{"formula": "InGa5Sb6", "sg": "No. 146", "case": "biaxially strained by -1% in the (0001) plane", "xc": "PET-OMAD-S (machine-learned potential)", "volume [Å³/atom]": 29.0}
{"formula": "Na4Br2IClF4", "sg": "No. 38", "xc": "r2SCAN", "lowest optical phonon at the zone centre (negative if imaginary) [cm⁻¹]": 37.90, "mean electronic relative permittivity": 2.589, "long-wavelength refractive index (mean over directions)": 1.609}